Simulation summary

We ran r²SCAN on AgZnRhF6 [P-31c] and found that its rms displacement along one axis at 0 K (Ag) is 0.046 Å, its rms displacement along one axis at 0 K (Zn) is 0.047 Å, its rms displacement along one axis at 0 K (Rh) is 0.038 Å and its rms displacement along one axis at 0 K (F) is 0.066 Å. When Mn<sub>4</sub>La<sub>2</sub>Ba<sub>2</sub>O<sub>11</sub> [Cmmm] is calculated with r2SCAN+U (remark: may be too low, without LO-TO splitting), the highest phonon frequency is 679 cm-1. We ran r²SCAN on LaMgPd [P-62m] and found that its rms displacement along one axis at 0 K (La) is 0.040 Å, its rms displacement along one axis at 0 K (Mg) is 0.062 Å and its rms displacement along one axis at 0 K (Pd) is 0.047 Å. When hole transport in sodalite-type strontium sulfoaluminate [I-43m] is calculated with r2SCAN+SOC, the Seebeck coefficient at 900 K (doping 1e+18 per cm³) is 723 μV/K, the Seebeck coefficient at 900 K (doping 1e+19 per cm³) is 525 μV/K, the Seebeck coefficient at 900 K (doping 1e+20 per cm³) is 328 μV/K and the Seebeck coefficient at 900 K (doping 1e+21 per cm³) is 142 μV/K.